Calculated properties

We ran HSE06+D3 on hexagonal close-packed lutetium and found that its spin moment of Lu is 0.35 μB.